Calculated properties

[DFT-PBEsol] AlSb (aluminium antimonide), Cl-for-Sb substitution, neutral, Cl relaxed off-center, resembling a vacancy-interstitial pair (remark: rough, as a distortion around the defect is nearly unstable): Cl–Al stretching force constant for the 2 nearest Al atoms among the neighbors of Cl and of its initial site = 1.2 eV/Å², Cl–Al bond-stretching force constant (3rd to 4th closest Al atoms among the neighbours of Cl and of its original site) = 0.3 eV/Å²